{"compound": "tetragonal AlGaTe2", "space_group": "P4/nmm, tetragonal", "method": "HSE06 hybrid DFT", "remark": "doubtful: the k-mesh, or the interpolation on it, may be too coarse", "density of states within about 0.2 eV of the Fermi level [states/eV per atom]": 0.383}
{"compound": "monoclinic Te2SbAsCl2", "space_group": "Cm, monoclinic", "method": "PET-MAD-S 1.6+D3(BJ) (machine-learned potential)", "shear modulus (Hill average) [GPa]": 12.90, "Young's modulus (Hill average) [GPa]": 31.35, "Poisson's ratio (Hill average)": 0.215}